{"compound": "HfZrSnS2Se4", "space_group": "Cm, no. 8", "method": "HSE06+D3(BJ)", "remark": "doubtful: it includes the strain energy of another functional's geometry", "enthalpy of mixing ΔH_mix from the P3m1 end members Hf2SnS2Se4 and Zr2SnS2Se4 [meV per atom]": 0.334}
{"compound": "yttrium tetraboride", "space_group": "P4/mbm, no. 127", "measured": "a = 7.111 Å (UB4 type, single crystal, 298 K), density 4.32 g/cm³ (UB4 type, X-ray density)", "method": "r²SCAN", "unit-cell parameter a [angstrom]": 7.102, "c lattice constant [angstrom]": 4.018, "density [g/cm³]": 4.330, "mean NN distance [angstrom]": 1.904, "shortest nearest-neighbor distance [angstrom]": 1.632}
{"compound": "Zr3CoPtNiAl3", "space_group": "P3", "system": "neutral Zr-on-Al antisite, 27-atom cell", "method": "r2SCAN+rVV10", "electronic density of states near the Fermi level (within about 0.4 eV) [states/eV per atom]": 0.518}
{"compound": "ordered In0.5Al0.5P0.5Sb0.5", "space_group": "P3m1, no. 156", "system": "(11-20) surface, film thickness 10.6 Å", "method": "PBEsol", "surface formation energy [J/m^2]": 0.42}
{"compound": "tellurium", "space_group": "P212121, no. 19", "system": "(010) surface, film thickness 17.0 Å", "measured": "Te (P3121): ionisation energy 4.9 eV (photoemission threshold)", "method": "HSE06", "ionisation energy [eV]": 4.88}
{"compound": "NaSr4B3N6", "space_group": "Im-3m, no. 229", "system": "neutral V_N defect, 28-atom supercell, elemental reference states", "method": "r²SCAN", "defect formation enthalpy ΔHf [eV]": 4.25}
{"compound": "MgNi2Cu3", "space_group": "R-3m, no. 166", "system": "(0001) surface, film thickness 12.5 Å", "method": "HSE06", "remark": "doubtful", "electronic density of states near the Fermi level (within about 0.2 eV) [states/eV per atom]": 0.470}
{"compound": "ordered CsMgZn3As2.5P0.5", "space_group": "Fmm2, no. 42", "method": "LDA", "remark": "doubtful: the gap is so narrow that the bands may be inverted", "average electron effective mass [m_0]": 0.19}